Yb4OCl6 (space group P63mc) by DFT-r2SCAN -> rms displacement at 298 K (Yb, c) 0.116 Å, rms displacement at 298 K (Yb, perpendicular to c) 0.125 Å, rms displacement at 298 K (O, c) 0.103 Å, rms displacement at 298 K (O, perpendicular to c) 0.100 Å, rms displacement at 298 K (Cl, c) 0.127 Å, rms displacement at 298 K (Cl, perpendicular to c) 0.125 Å
orthorhombic calcium hafnium oxide by DFT-r2SCAN -> rms displacement at 298 K (O, a) 0.081 Å, rms displacement at 298 K (O, b) 0.085 Å, rms displacement at 298 K (O, c) 0.080 Å
PrNi2B2C (space group I4/mmm) by DFT-r2SCAN -> rms displacement at 298 K (C, c) 0.077 Å, rms displacement at 298 K (C, perpendicular to c) 0.073 Å
Dy4B6O15 (space group C2/c) by DFT-r2SCAN -> rms displacement at 298 K (O, a) 0.073 Å, rms displacement at 298 K (O, b) 0.070 Å, rms displacement at 298 K (O, c) 0.071 Å
Na5Dy4Si4O16F (space group I-4) by DFT-r2SCAN -> rms displacement at 298 K (O, c) 0.090 Å, rms displacement at 298 K (O, perpendicular to c) 0.088 Å, rms displacement at 298 K (F, c) 0.116 Å, rms displacement at 298 K (F, perpendicular to c) 0.092 Å
nickel metasilicate (space group C2/c) by r2SCAN+U -> rms displacement at 298 K (O, a) 0.082 Å, rms displacement at 298 K (O, b) 0.092 Å, rms displacement at 298 K (O, c) 0.080 Å
K2CdAu4S4 (space group Ibam) by DFT-r2SCAN -> rms displacement at 298 K (Au, a) 0.158 Å, rms displacement at 298 K (Au, b) 0.171 Å, rms displacement at 298 K (Au, c) 0.153 Å, rms displacement at 298 K (S, a) 0.149 Å, rms displacement at 298 K (S, b) 0.165 Å, rms displacement at 298 K (S, c) 0.154 Å
BaSn3S6 (space group P21/m) by r2SCAN+rVV10 -> rms displacement at 298 K (S, a) 0.111 Å, rms displacement at 298 K (S, b) 0.103 Å, rms displacement at 298 K (S, c) 0.112 Å
AgZnAsO4 (space group I-4) by DFT-r2SCAN -> rms displacement at 298 K (Ag, c) 0.259 Å, rms displacement at 298 K (Ag, perpendicular to c) 0.139 Å, rms displacement at 298 K (Zn, c) 0.142 Å, rms displacement at 298 K (Zn, perpendicular to c) 0.134 Å, rms displacement at 298 K (As, c) 0.135 Å, rms displacement at 298 K (As, perpendicular to c) 0.099 Å
ordered Sr0.75Ca0.25S (space group Cmmm) by r2SCAN+rVV10 -> rms displacement at 298 K (Sr, a) 0.088 Å, rms displacement at 298 K (Sr, b) 0.088 Å, rms displacement at 298 K (Sr, c) 0.087 Å, rms displacement at 298 K (Ca, a) 0.094 Å, rms displacement at 298 K (Ca, b) 0.094 Å, rms displacement at 298 K (Ca, c) 0.096 Å
chalcopyrite-type LiPN2 by DFT-r2SCAN -> rms displacement at 298 K (Li, c) 0.116 Å, rms displacement at 298 K (Li, perpendicular to c) 0.092 Å, rms displacement at 298 K (P, c) 0.052 Å, rms displacement at 298 K (P, perpendicular to c) 0.050 Å, rms displacement at 298 K (N, c) 0.068 Å, rms displacement at 298 K (N, perpendicular to c) 0.061 Å
VSF3 (space group P21/c) by r2SCAN+U -> rms displacement at 298 K (V, a) 0.108 Å, rms displacement at 298 K (V, b) 0.103 Å, rms displacement at 298 K (V, c) 0.101 Å, rms displacement at 298 K (S, a) 0.124 Å, rms displacement at 298 K (S, b) 0.125 Å, rms displacement at 298 K (S, c) 0.109 Å
La3GaOS5 (space group Pnma) by DFT-r2SCAN -> rms displacement at 298 K (O, a) 0.090 Å, rms displacement at 298 K (O, b) 0.082 Å, rms displacement at 298 K (O, c) 0.089 Å, rms displacement at 298 K (S, a) 0.093 Å, rms displacement at 298 K (S, b) 0.091 Å, rms displacement at 298 K (S, c) 0.094 Å
Sm(OH)2Cl (space group Pnma) by DFT-r2SCAN -> rms displacement at 298 K (H, a) 0.130 Å, rms displacement at 298 K (H, b) 0.188 Å, rms displacement at 298 K (H, c) 0.171 Å, rms displacement at 298 K (Cl, a) 0.109 Å, rms displacement at 298 K (Cl, b) 0.104 Å, rms displacement at 298 K (Cl, c) 0.128 Å
MnV2Se4 (space group C2/m) by DFT-r2SCAN -> rms displacement at 298 K (Se, a) 0.082 Å, rms displacement at 298 K (Se, b) 0.082 Å, rms displacement at 298 K (Se, c) 0.080 Å
rhombohedral caesium germanium bromide (space group R3m) by r2SCAN+rVV10 -> rms displacement at 298 K (Cs, c) 0.223 Å, rms displacement at 298 K (Cs, perpendicular to c) 0.200 Å, rms displacement at 298 K (Ge, c) 0.133 Å, rms displacement at 298 K (Ge, perpendicular to c) 0.136 Å, rms displacement at 298 K (Br, c) 0.207 Å, rms displacement at 298 K (Br, perpendicular to c) 0.197 Å